With SevenNet-0 (machine-learned potential), we obtain for Zr₂VN₃ in Immm, orthorhombic (+0.5% uniaxial strain along [100]) an E_strain of 0.200 meV/atom and a σ_uniaxial (tensile > 0) of 1.160 GPa.
Calculations on ScGe₂InTe₅ in P3m1, trigonal with r2SCAN+rVV10 yield a mass density of 6.012 g cm⁻³, a mean nearest-neighbour (NN) spacing of 2.905 Å, a lattice parameter along the a axis of 4.203 Å, a lattice parameter c of 17.03 Å and an average In-site bond length (6 nearest neighbors) of 3.017 Å.
With GGA-PBEsol, we obtain for Al5N3As2 in I4/mmm an electronic density of states near the Fermi level (within about 0.2 eV) of 0.170 states/eV per atom.
Calculations on YHf₂Co₃ in P4/mmm, tetragonal with GGA-PBEsol (remark: doubtful) yield a magnetic moment per atom of 0.26 Bohr magnetons per atom.
With r²SCAN, we obtain for Si₅Se₆ in C2/m, monoclinic an average Si-site bond length (6 nearest neighbors) of 2.667 Å.
With GGA-PBEsol, we obtain for VCrP₈ in C2, monoclinic an E_f of -0.42 eV atom⁻¹.
Calculations on MgGeAs2 in I-42d (+2.4% biaxial strain in the (100) plane, other dimensions held) with PBE0-1/3 yield a calculated band gap of 2.31 eV.
With AM05, we obtain for NbCo2B4 in Immm (remark: doubtful: it includes the strain energy of another functional's geometry) an E_f of -0.62 eV atom⁻¹.
Calculations on Pd₅Ni in C2/m, monoclinic with HSE (remark: doubtful: the cell isn't fully relaxed) yield a magnetic moment per atom of 0.47 Bohr magnetons per atom.
With MS2, we obtain for ordered Mo₀.₇₅W₀.₂₅Te₂ in Imm2, orthorhombic (+1.5% biaxial strain in the (010) plane) an electron effective mass of 0.73 mₑ.
With DSH, we obtain for CsGdTe₂ in P6₃/mmc, hexagonal a magnetic moment per atom of 1.75 Bohr magnetons per atom.
With GGA-PBEsol, we obtain for Fe3PdNi12 in P4/mmm (+1.5% shear strain between [001] and [110]) an electronic density of states near the Fermi level (within about 0.4 eV) of 0.997 states/eV per atom, a DOS spin polarization near EF of -53.55 %, a maximum site-projected spin moment of 2.833 μ_B, an E_strain of 1.100 meV/atom and a shearing stress (τ) of 2.144 GPa.
Calculations on MgLaNi₂Ga₂ in P3̄m1, trigonal (+2.4% biaxial strain in the (0001) plane) with TPSS yield an electronic density of states near the Fermi level (within about 0.2 eV) of 0.639 states/eV per atom.
With HSE, we obtain for YInAl₂N₄ in C2/m, monoclinic a calculated direct band gap of 3.062 eV.
Calculations on Sr₂YScAg₄Zn₄ in C2/m, monoclinic with HSE yield an E_f of -0.27 eV atom⁻¹.
Calculations on NbSn₃S₂Se₆ in P2/m, monoclinic with r2SCAN+rVV10 yield a minimum first-shell distance around S of 2.574 Å and a longest center-to-vertex distance in the S coordination polyhedron of 2.618 Å.